Calculated properties

Task: estimate the ωB97M-V/SMD//B3LYP-D4 result for the first intermediate in the aqueous cleavage of the Si-O bond of Si(OH)3-OSiH3 (a cluster model of SiO2) by HF2⁻ (2 further explicit waters, etchant at 1 mol/L, associative path; at this point: adduct).
Answer: Wiberg bond order (WBO) of the silicon–oxygen bond to the leaving group 0.66, IAO charge on the central Si atom 1.91 e, intrinsic atomic orbital (IAO) charge of the departing oxygen -1.03 e and new-bond Si–F Wiberg index 0.46

Q: What does scalar-relativistic r²SCAN give for a free pair of neutral nickel and germanium atoms (lowest electronic state found)?
A: The E(HOMO) at a distance of 1.2 Å is -4.28 eV, the E(HOMO) at a distance of 1.3 Å is -4.10 eV, the E(HOMO) at a distance of 1.4 Å is -4.52 eV, the E(HOMO) at a distance of 1.5 Å is -4.64 eV, the E(HOMO) at a distance of 1.6 Å is -4.73 eV and the E(HOMO) at a distance of 1.8 Å is -4.80 eV.

Q: What does r²SCAN with HSE06 band edges give for a B substitutional on Al (BAl) in rhombohedral AlF3 (in the growth that favours it most, with chemical potentials relative to the elements of 0 eV for B and -3.5 eV for Al) (remark: an unsure finite-size correction; not checked against measurements)?
A: The defect formation energy of the -2 charge state for E_F at the valence band edge is 23.55 eV.

Q: What does RPBE on rescaled PBEsol geometries give for a free-standing [100] NW (diameter 0.63 nm) of Pt (Fm-3m) (8 atoms per repeat, 300 K, current along the wire) (remark: not checked against measurements)?
A: The Sharvin conductance at a Fermi-level offset of -0.2 eV is 4.33 G₀, the Sharvin conductance at a Fermi-level offset of -0.1 eV is 4.39 G₀, the Sharvin conductance at a Fermi-level offset of +0.1 eV is 4.34 G₀ and the Sharvin conductance at a Fermi-level offset of +0.2 eV is 4.85 G₀.

Q: What does PBEsol on HSE06 geometries give for a Ni substitutional on Ga (NiGa) in wurtzite GaN (P63mc) (charge -1, spin 1, about C1 symmetry, nucleus: Ga with 4 N at 1.90 to 1.96 Å, 3.21 Å from the atom with the most spin) (remark: the isotropic part lacks core polarization)?
A: The ⁶⁹Ga isotropic hyperfine coupling is -15.4 MHz and the axial hyperfine coupling constant b of ⁶⁹Ga (with A∥ = a + 2b) is 0.62 MHz.

Q: What does LAK on r²SCAN geometries give for an O atom (bonded to 1 In, 1 Ga and 1 Zn; 2.90 Å from the defect) at an O vacancy (charge 0; the missing O was bonded to 1 Ga and 3 Zn; nearest metals Zn at 1.5 Å, Ga at 1.5 Å, Zn at 2.0 Å, Zn at 2.3 Å and Zn at 3.4 Å) in amorphous indium gallium zinc oxide with an atomic ratio of In:Ga:Zn = 1:3:6 (remark: such values missed their lab check; a learned potential made the glass)?
A: The C_Q (e²qQ/h) of ¹⁷O is 5.25 MHz.

Q: What does r²SCAN-D4//ωB97X-D3(BJ) give for the gas-phase ion-pair formation e⁻ + HfCpH2 → HfH2⁺ + Cp⁻ + e⁻ (remark: not checked against measurements)?
A: The 0 K thermochemical threshold energy is 10.10 eV.

Q: What does B2GP-PLYP-D3(BJ)//ωB97X-D3(BJ) give for the gas-phase dissociative ionization e⁻ + Ta(NtBu)(NEt2) → Ta(NEt2) + NtBu⁺ (rearranged) + 2 e⁻ (remark: not checked against measurements; spin-contaminated)?
A: The 0 K thermochemical threshold energy is 12.34 eV.

Task: estimate the a collision-limit estimate on r²SCAN-D4//PBE0-D3(BJ) result for the gas-phase reaction V(NEt2)4 → V(NEt2)3 + NEt2 (remark: not checked against measurements).
Answer: log10 of an upper bound on the high-pressure rate constant in s⁻¹ at 200 °C -10.7, log10 of an upper bound on the high-pressure rate constant in s⁻¹ at 300 °C -5.2 and log10 of an upper bound on the high-pressure rate constant in s⁻¹ at 400 °C -1.3

Task: estimate the HSE06 on r²SCAN+rVV10 geometries result for Mg-doped m-ZrO2 (P21/c), 3.12 cat% Mg, with 1.56% compensating O vacancies (clamped to the polar phase's (001) plane at +1% biaxial strain, in its own lowest orientation, one quasi-random Zr31MgO63 cell) (remark: not checked against measurements).
Answer: calculated VBM–CBM gap (counting any defect levels) 5.12 eV

Task: estimate the r²SCAN+rVV10 result for a free-standing (-101) film of 6 cation layers cut from monoclinic (P21/c) Hf0.5Zr0.5O2 (Hf and Zr in alternate planes, bare) (remark: not checked against measurements).
Answer: layer-averaged bond length for cation layer 1 (layer 1 outermost, both faces averaged) 2.038 angstrom, layer-averaged bond length for cation layer 2 (layer 1 outermost, both faces averaged) 2.130 angstrom and layer-averaged bond length for cation layer 3 (layer 1 outermost, both faces averaged) 2.156 angstrom

Q: What does r²SCAN ΔSCF on r²SCAN+rVV10 geometries give for a C atom (bonded to 3 H and Al; one of 2 alike) of intact adsorbed AlMe2(OiPr) on AlN(0001) with 75% NH2 and 25% NH3 on the top-layer Al sites (coverage 1.00 per nm²) (remark: its lab check passed, but had no case like this; the slab has an unscreened polarization field; the slab's own field lowers the top's lines by roughly 0.55 eV against the substrate's)?
A: The binding energy E_b of the carbon 1s level with respect to the vacuum level of the surface without adsorbates (calibrated to one measured line) is 287.23 eV.

Q: What does HSE06 give for a Si dangling bond (backed by three Si, a centre of the Pb family) near the interface of SiO2/Si0.75Ge0.25(110) strained to Si (0.9 Å into the Si0.75Ge0.25 from interface 1, total charge 0, reaction: Si• + HF → Si-F + H) (remark: one path at one site in one model; the released atom ends up bonded, not free; not checked against measurements)?
A: The energy of the reaction-path starting point relative to the neutral dangling bond and HF at infinite separation is 0.11 eV, the energy of the transition state with respect to the neutral dangling bond plus free HF is 1.17 eV, the final-state energy on the reaction path, measured from the unreacted neutral dangling bond and isolated HF is 0.02 eV and the E(separated products) − E(separated reactants) is 0.33 eV.

Q: What does CCSD(T)//ωB97X-D3(BJ) give for gaseous BHI2 (name: diiodoborane) (remark: not checked against measurements)?
A: The adiabatic ionization energy (rearranged cation) is 9.46 eV, the vertical electron affinity is 0.64 eV, the EA (adiabatic) is 1.00 eV and the E(neutral) − E(anion) at the anion's equilibrium geometry is 1.67 eV.

Task: estimate the HSE06 (partly with r²SCAN force constants) + T-matrix and Boltzmann transport result for V_O in monoclinic Ga2O3 (threefold (two tetrahedral Ga neighbors) O site, charge +2, no free-carrier scattering, 1e20 defects/cm³) (remark: the same calculation in r2SCAN missed its lab check on dopants that give free carriers; the defect's scattering is probably a little low; a lower structure may have been missed; this charge state may not be the stable one).
Answer: average phonon-defect scattering rate at 1.5 THz 4.7 ns⁻¹, average phonon-defect scattering rate at 2 THz 63 ns⁻¹, average phonon-defect scattering rate at 3 THz 65 ns⁻¹, average phonon-defect scattering rate at 4 THz 120 ns⁻¹ and average phonon-defect scattering rate at 6 THz 120 ns⁻¹

Q: What does RPBE//r²SCAN+rVV10 give for the reaction AsH2C(CH3)3(g) → AsHC(CH3)3* + H* (dissociative adsorption; AsHC(CH3)3 goes to the Si atom and H to the Ge atom) at the two atoms of one dimer (bare Si and bare Ge) on clean (001) surface of silicon with 2×1 periodicity (2.36 nm² cell) (remark: r2SCAN+rVV10 missed its lab check on barriers)?
A: The activation barrier relative to the adsorbed state is 0.68 eV, the E_TS relative to separated reactants is 0.07 eV and the activation energy of the reverse reaction is 1.06 eV.

Task: estimate the ωB97M-V with measured sublimation enthalpies and rev-vdW-DF2's formation energy of the solid result for the reaction NbCl5(g) + 11/2 Si2Cl6(g) + H2(g) → NbSi2(s) + 9 SiCl4(g) + 2 HCl(g) (remark: this method missed its lab check).
Answer: ΔH_rxn(298 K) -2.91 eV

Task: estimate the r2SCAN result for the Σ33 (554)/[1-10] symmetric tilt boundary of bcc-Nb (remark: not checked against measurements).
Answer: W_sep (work of separation) 3.77 J/m²

Task: estimate the RPBE ΔSCF on r²SCAN+rVV10 geometries result for a surface Ru atom (bonded to 9 Ru, and to S of the adsorbate; level with the adsorbate-free surface's top heavy atom; one of 2 alike) beside intact adsorbed SF4 on pristine ruthenium (0001) substrate (coverage 0.99 per nm²) (remark: its lab check passed, but had no case like this; at best metastable, as a reacted form is lower).
Answer: ruthenium 3d5/2 electron binding energy below the Fermi level after calibration against a single experimental peak 279.63 eV and XPS chemical shift of Ru 3d5/2 from the substrate component -0.37 eV

Q: What does PBEsol give for Σ3 (7 7 -11)/(-5 -5 13)[1-10] ATGB in fcc Ir (remark: not checked against measurements)?
A: The W_sep (work of separation) is 5.00 J/m².

Task: estimate the rev-vdW-DF2 result for the reaction Ta((CH3)3CN)(CH3NCH2)(N(CH3)2)2* → Ta((CH3)3CN)(N(CH3)2)2* + CH3NCH2* on N-terminated ε-TaN(10-11).
Answer: Ta-N separation at the saddle point for the dissociating bond 2.80 angstrom, magnitude of the imaginary vibrational wavenumber at the saddle point, slab kept rigid 138 1/cm, q_Bader(ads) at the TS -0.44 e and ΔZPE‡ (forward) -0.02 eV

Task: estimate the ωB97X-D3(BJ) result for the transition state of the gas-phase oxidative addition Ir(EtCp) + H2O → IrH(EtCp)(OH) (triplet path).
Answer: absolute value of the imaginary frequency 1304 1/cm, net Hirshfeld charge on the first reactant moiety 0.04 e and total spin population on the atoms of the first reactant 1.73

Task: estimate the RPBE//r²SCAN+rVV10 result for the removal of one surface atom as ZrF4(g) on initially bare monoclinic ZrO2(-111), after replacing 10.5 O per nm² by 2 F each (1.33 nm² cell) (remark: not checked against measurements; a rebuilt layer, which a real surface needn't reach; an upper bound).
Answer: ΔE_rem (minimum over sites found, any ligands supplied by the surface) 0.05 eV

Q: What does r2SCAN give for the (011) twin grain boundary in monoclinic HfO2 (remark: not checked against measurements; the cut leaves faces that lie above the crystal's plain ones; may depend on the cell's size)?
A: The W_sep (work of separation) is 3.03 J/m².

Task: estimate the harmonic transition-state theory on rev-vdW-DF2 result for H2O2(a) → OOH(a) + H(a) on the Rh(111) facet (remark: this method missed its lab check on barriers; only an estimate, as no saddle converged; further bonds break past the saddle).
Answer: log₁₀ of the forward rate constant k_f (s⁻¹) at 200 °C 9.1, log₁₀ of the forward rate constant k_f (s⁻¹) at 300 °C 9.6, log₁₀ of the forward rate constant k_f (s⁻¹) at 400 °C 10.0 and log10 of the reactive sticking coefficient at 300 °C -0.7

Q: What does harmonic transition-state theory on r²SCAN+rVV10//rev-vdW-DF2 give for the reaction CHCHCHCHC* → CHCHCH* + CHC* on Al/Ir-terminated IrAl(110) (remark: the same calculation in rev-vdW-DF2 missed its lab check on barriers)?
A: The log₁₀ of the forward rate constant k_f (s⁻¹) at 200 °C is 3.8, the log₁₀ of the forward rate constant k_f (s⁻¹) at 300 °C is 5.6, the log₁₀ of the forward rate constant k_f (s⁻¹) at 400 °C is 6.9 and the log10(k_rev/s⁻¹) at 300 °C, per site at unit coverages is 2.2.

Task: estimate the r²SCAN+rVV10 result for the reaction Si-CH3 + CH3OH → Si-OCH3 + CH4 of one molecule with one Si-CH3 bond in a-SiCN:H (39 at.% H, Si36N22C28H54) (at one 1.87 Å bond picked as typical, with the attacked Si bonded to 1 N and 3 C, and the leaving C to 3 H and 1 Si at angles of 111°, 111° and 112° to the bond, at the transition state) (remark: the glass is a bond-switching model).
Answer: imaginary vibrational frequency with the remaining glass atoms frozen 1031 1/cm, Si–C distance (attacked atom to leaving atom) 2.28 angstrom, Si···O separation of the attacked centre and the guest molecule's O 2.08 angstrom, interatomic distance between the reacting molecule's O and the migrating H 1.29 angstrom and C(leaving)–H(transferred) distance 1.31 angstrom

Task: estimate the CCSD(T)//ωB97X-D3(BJ) result for gaseous Ni(C2H4) (name: (ethylene)nickel) (remark: not checked against measurements; more diffuse functions might bind the anion more).
Answer: EA (adiabatic) 0.31 eV and E(neutral) − E(anion) at the anion's equilibrium geometry 0.29 eV

Task: estimate the PBE0-D3(BJ)//ωB97X-D3(BJ) result for the reactant complex of the gas-phase ligand exchange Ru(MeCp)2 + AlH3 → RuH(MeCp) + AlH2(MeCp) (singlet) (remark: not checked against measurements).
Answer: ΔH_298 with respect to the isolated reactants -45.0 kJ/mol

Q: What does a collision-limit estimate on r²SCAN-D4//PBE0-D3(BJ) give for the gas-phase reaction Ir(dmap)3 → Ir(dmap)2 + dmap (dmap: 1-dimethylamino-2-propoxo) (remark: not checked against measurements; the functionals disagree widely)?
A: The log10 of an upper bound on the high-pressure rate constant in s⁻¹ at 200 °C is 2.7, the log10 of an upper bound on the high-pressure rate constant in s⁻¹ at 300 °C is 6.2 and the log10 of an upper bound on the high-pressure rate constant in s⁻¹ at 400 °C is 8.7.

Task: estimate the HSE06 ΔSCF on r²SCAN geometries result for an In atom (neighbours O at 2.00, 2.09, 2.15, 2.17 and 2.20 Å; nearest metal Ga at 2.82 Å) in amorphous indium gallium zinc oxide with an atomic ratio of In:Ga:Zn = 3:2:1 (defect-free, quenched sample 1) (remark: not checked against measurements; a learned potential made the glass).
Answer: indium 3d core-level binding energy minus its mean value in the film without defects 0.08 eV

Task: estimate the transition-state theory on HSE06-D3(BJ)//r²SCAN+rVV10 result for the reaction [C2H3O2]* + Ru(chd)(CO)3 → [C2H3O2]Ru(chd)(CO)2* + CO (Ru(chd)(CO)3 = tricarbonyl(1,3-cyclohexadiene)ruthenium) at a full inhibitor layer of acetic acid (bound by AcOH + OH* → C2H3O2* + H2O; 3.4 per nm²) on amorphous SiO2 with 4.1 OH per nm² (1.45 nm² cell, gas at 10 Pa) (remark: not checked against measurements; from a constrained structure, not a true saddle; one patch of a glass that a learned potential made; the slab has a lower form; with estimated vibrations).
Answer: log10(net TOF / s⁻¹) at 150 °C, without competing reactions -13.9, log10(net TOF / s⁻¹) at 250 °C, without competing reactions -11.3 and log10(net TOF / s⁻¹) at 350 °C, without competing reactions -9.5